When the germanium–boron complex (Ge_Si–B_Si) in low quartz (SiO2) (spin state with total moment 1 μB for defect charge -2 and 0 μB for defect charge -3, metastable form of the defect at charge -3) is calculated with DFT-r2SCAN (remark: one charge is never the lowest (negative U); the pair isn't bound at some charges; an unsure charge correction; such energies were too low in their lab check), the vertical absorption energy for exciting an electron from the defect at charge -3 to the conduction band is 2.27 eV and the vertical PL energy, valence band hole captured by the defect at q = -3 is 4.34 eV.
When the vacancy–zinc complex (V_Ga–Zn_Ga) in InGaZnO4 (P2/m, #10) (ordered cation arrangement, net magnetization 1 μB (q = -1), 0 μB (q = -2)) is calculated with DD-r2SCAN (remark: one charge is never the lowest (negative U); the spin is unsure; the pair isn't bound at some charges; such values missed their lab check), the vertical absorption energy for exciting an electron from the defect at charge -2 to the conduction band is 2.88 eV and the vertical PL energy, valence band hole captured by the defect at q = -2 is 1.20 eV.
We ran HISS on nickel replacing hafnium in HfSiO4 (I41/amd, #141) (μ_tot(q = -2) = 2 μB, μ_tot(q = -3) = 1 μB) (remark: such values missed their lab check) and found that its vertical absorption energy for exciting an electron from the defect at charge -3 to the conduction band is 2.05 eV and its vertical PL energy, valence band hole captured by the defect at q = -3 is 6.16 eV.
We ran DD-r2SCAN on the phosphorus–carbon complex (P_Si–C_Si) in 4H-SiC (Si_k–Si_k site pair, M(q = +1) = 0 μ_B, M(q = 0) = 1 μ_B) (remark: one charge is never the lowest (negative U); such values missed their lab check) and found that its vertical absorption energy for exciting an electron from the defect at charge 0 to the conduction band is 1.71 eV and its vertical PL energy, valence band hole captured by the defect at q = 0 is 1.80 eV.
We ran DD-r2SCAN on a titanium monovacancy in anatase TiO2 (spin state with total moment 1 μB for defect charge -1 and 0 μB for defect charge -2, metastable form of the defect at charge -2) (remark: one charge is never the lowest (negative U); such values missed their lab check) and found that its vertical absorption energy for exciting an electron from the defect at charge -2 to the conduction band is 3.05 eV.
When the selenium–gold complex (Se_Si–Au_Si) in Si (μ_tot(q = 0) = 1 μB, μ_tot(q = -1) = 0 μB) is calculated with DFT-HSE06 (remark: such energies were too low in their lab check), the vertical absorption energy for exciting an electron from the defect at charge -1 to the conduction band is 0.32 eV, the vertical PL energy, valence band hole captured by the defect at q = -1 is 0.82 eV and the vertical optical ionization energy, hole to the valence band, initial charge state 0 is 1.11 eV.